uncovered Ir(111) surface, reaction MoF6 → MoF5* + F* (dissociative adsorption), surface cell area 1.02 nm² / RPBE//r²SCAN+rVV10 (remark: not checked against measurements) / adsorption energy before reaction (negative if bound): 0.52 eV / reaction energy (from the separated reactants to the product, at the best site found): 0.96 eV
a-InGaZnO (In:Ga:Zn = 1:1:4), Ga atom (bonded to 4 O; 3.93 Å from the defect) at an O vacancy (charge 0; the missing O was bonded to 1 In, 1 Ga and 1 Zn; nearest metals In at 1.1 Å, Zn at 1.8 Å, Ga at 2.9 Å, Zn at 3.1 Å and Zn at 3.3 Å) / r2SCAN meta-GGA (remark: such values missed their lab check; a learned potential made the glass) / quadrupole coupling C_Q of ⁷¹Ga: -15.0 MHz / field-gradient asymmetry η: 0.60